Compound  Case  Theory  Remark  Result
zircon-type hafnium silicate  defect pair of a F dopant on an O site and an O vacancy (F_O–V_O), charge 0, spin 1/2, about Cs symmetry, nucleus: F with 2 Hf at 2.06 to 2.27 Å and 1 Si at 2.35 Å, part of the defect, 2.35 Å from the atom with the most spin  DD-PBE0 on HSE06 geometries  this charge is never the stable one  ¹⁹F isotropic hyperfine interaction A_iso 534 MHz; anisotropic ¹⁹F hyperfine constant b (A∥ = a + 2b) 53.2 MHz; Voronoi atomic spin population ρ 0.065 electrons
baddeleyite-type hafnia  defect pair of a Sn dopant on a Hf site and a W dopant on a Hf site (Sn_Hf–W_Hf), charge 0, spin 1, about C1 symmetry, nucleus: Sn with 7 O at 2.03 to 2.35 Å, part of the defect, 3.41 Å from the atom with the most spin  DD-PBE0 on HSE06 geometries  the isotropic part lacks core polarization  ¹¹⁹Sn isotropic hyperfine parameter -433 MHz; anisotropic ¹¹⁹Sn hyperfine coupling constant b (A∥ = a + 2b) -4.50 MHz
gallium nitride  defect pair of a B dopant on a Ga site and interstitial F (B_Ga–Fᵢ), charge 0, C1 but nearly Cs symmetry, local vibrational mode: the 3rd highest of 7  DFT-r2SCAN  may lie within the host's longitudinal optical band  mode kinetic energy fraction on the defect B 0.38; squared amplitude of the normalised mass-weighted eigenvector on one N atom at a distance of 1.63 Å from the defect B 0.28; proportion of the vibrational mode's kinetic energy carried by an N neighbour 1.62 Å away from the B of the defect (greater share of 2 such neighbours) 0.04; KE(N)/KE(mode) for N at 1.62 Å from defect B (lower ratio of 2 such atoms) 0.04; angle between the c axis and the displacement of the defect B atom 87 °
thermal ALD of CuAl2 on Al/Cu-terminated θ-CuAl2(101) from [Cu(iPr-amd)]2, then AlH3(N(CH3)3)  doses: 10 Pa for 2 s then 100 Pa for 10 s, with 5 s purges, iPr-amd: N,N'-diisopropylacetamidinate  a mean-field microkinetic model on RPBE//rev-vdW-DF2 (worse than guessing on published processes)  this model missed its lab check; growth from the precursor alone may be false; the precursor already loosens a ligand as it lands; the model has no sink for the precursor's carbon, so any that stays limits growth; saturation is unsure, as dense layers rebuild the surface; the cycles deposit an excess of the co-reactant's metal, off the film's composition, with solid AlN favoured; the co-reactant alone keeps depositing its own metal  net Al loading per cycle at T = 200 °C 1800 atoms/nm²; net Cu loading per cycle at T = 200 °C 2.2 atoms/nm²
aluminum nitride  defect pair of a Ti dopant on an Al site and a Zr dopant on an Al site (Ti_Al–Zr_Al), charge -1, spin 1/2, about Cs symmetry, nucleus: Al with 4 N at 1.87 to 1.88 Å, 2.83 Å from the atom with the most spin, mean of 2 alike  DD-PBE0 on HSE06 geometries  the ground state is unsure  ²⁷Al nuclear quadrupole coupling constant (NQCC) -3.22 MHz; Voronoi atomic spin population ρ 0.044 electrons
an N dangling bond (backed by two Ga and one Al) near the interface of Si3N4 on the polar faces of Al0.25Ga0.75N  0.8 Å into the Al0.25Ga0.75N from interface 2, the N face, (000-1), of Al0.25Ga0.75N against Si3N4, total charge 0, reaction: N-H + H′2 → N-H′ + HH′  DFT-HSE06  one path at one site in one model; not checked against measurements  reaction energy (negative = exothermic) 0.00 eV
germanium  defect pair of N on a lattice site and Sb on a lattice site (N_Ge–Sb_Ge), ground-state structure at each charge state q  DFT-r2SCAN  -  relaxation volume ΔV_rel of the 0 charge state -10.0 Å^3; rate of change of formation energy with (001) in-plane biaxial tensile strain at charge 0 59 meV/%; strain derivative of the defect formation energy for uniaxial stress along [110] (tensile strain positive), charge state 0, minimum over defect orientations -34 meV/%; maximum ∂E_form/∂ε over orientations, uniaxial tension along [110] with lateral relaxation, charge state 0 92 meV/%
clean Co(0001) single-crystal surface  ordered monolayer of the alcohol C12H26O (R-OH → RO* + ½ H2, R = dodecyl), molecules packed at 4.76 per nm², 1 to a cell  r2SCAN+rVV10 on rev-vdW-DF2 geometries  this kind of calculation missed its lab check; such changes were mostly too negative  coating-induced work function change -2.11 eV
an O vacancy near the interface of amorphous Al2O3 on SnO(001)  1.5 Å into the amorphous Al2O3 from interface 2, at a site bonded to 3 Al  HSE06+D3(BJ)  one site in one model; this method missed its lab check  isotropic Al-27 hyperfine coupling constant of the atom with the largest spin density, charge state +1 324.4 MHz
otherwise H-covered Ge(001)-2×1  reaction Br* + H* → HBr(g) (recombinative desorption) at the two atoms of one dimer (Ge-Br and Sn-H), 2.56 nm² cell  r2SCAN+rVV10  not checked against measurements  E_rxn to fully separated products 1.92 eV; reaction energy ΔE before by-product desorption, products adsorbed 1.56 eV; desorption energy of the volatile product 0.36 eV
uncovered (111) face of rhodium  C atom (bonded to 3 H and Si; one of 2 alike) of intact adsorbed SiMe2Cl2, adsorbate coverage of 1.01 per nm²  r2SCAN ΔSCF on r2SCAN+rVV10 geometries  not checked against measurements; at best metastable, as a reacted form is lower  initial-state part of the C 1s shift (relative to C bonded to 3 H and Si in gaseous SiMe2Cl2, after adding the adsorbate-free surface's work function) 1.26 eV
amorphous phase of In-Ga-Zn-O with 3:1:2 cation stoichiometry  Zn atom (neighbours O at 1.91, 1.91 and 2.01 Å; H at 1.70 Å; nearest metal In at 2.97 Å; 1.7 Å from the defect) at interstitial H (charge -1; as H on metal; nearest metals Zn at 1.7 Å, In at 1.9 Å, In at 2.2 Å, In at 2.8 Å and In at 3.2 Å)  LAK ΔSCF on r2SCAN geometries  not checked against measurements; a learned potential made the glass; usually not the lowest form at this charge; without the cell's charged background, about 0.2 eV higher per unit of positive charge  core-electron binding energy shift ΔCEBE of Zn 2p from the Zn mean in the defect-free film 0.19 eV